{"compound": "amorphous mixed oxide of indium, gallium and zinc in the atomic proportions 2:3:1", "system": "In atom (bonded to 6 O; to 5 O without the defect; 2.99 Å from the defect) at interstitial H (charge +1; as a hydroxyl; nearest metals Zn at 2.3 Å, Zn at 2.4 Å, Ga at 2.4 Å, Ga at 2.5 Å and In at 3.0 Å)", "method": "r²SCAN", "remark": "not checked against measurements; a learned potential made the glass; without the cell's charged background, about 0.2 eV higher per unit of positive charge; with the core hole its sign may differ", "initial-state In 1s binding energy relative to the average for indium in the defect-free film [eV]": -0.24, "In 1s binding energy shift without final-state effects, relative to the same atom in the absence of the defect [eV]": 0.06}
{"compound": "zinc-blende SZn", "system": "point defect N_i, in the lowest form on its migration path", "method": "HSE", "remark": "a rival form or path lies close; not checked against measurements", "lowest principal value of the defect elastic dipole, q = -1, Fermi energy at the valence-band maximum (expansion positive) [eV]": 2.3, "middle eigenvalue of the elastic dipole tensor, charge state -1, E_F at the valence band maximum (positive for lattice expansion) [eV]": 5.1, "maximum eigenvalue of the elastic dipole tensor P_ij for q = -1 and E_F = E_VBM (positive = expansive) [eV]": 9.4}